Simulation summary

formula & symmetry & theory & remark & K2AlF5–Ag2AlF5 mixing energy (P4/mmm endmembers as reference) [meV/atom] \\
\hline
orthorhombic KAgAlF5 & Pmmm & PET-MAD-S 1.6 (machine-learned potential) & doubtful: the cell and its end members may not have kept one structure & 4.192 \\